First-principles data

Calculations on the recoil ejection of CuCl from the surface of initially clean Cu(110) with 8.4 Cl atoms added per nm² (single trajectory, E_recoil = 5.587 eV, whole-group kick of CuCl (shared ligands counted) outward along the normal, 7 Cu-Cu + 1 Cu-Cl + 2 Cl-Cu anchoring bonds, Cu depth 1.82 Å below the highest atom, 0.72 nm² cell at 0 K) with r2SCAN molecular dynamics yield a magnetic moment summed over the atomic spheres of the CuCl at 141.97 fs of 0.00 Bohr magnetons, a magnetic moment summed over the atomic spheres of the CuCl at 167.93 fs of 0.00 Bohr magnetons, a magnetic moment summed over the atomic spheres of the CuCl at 203.66 fs of 0.00 Bohr magnetons and a magnetic moment summed over the atomic spheres of the CuCl at 243.84 fs of 0.00 Bohr magnetons.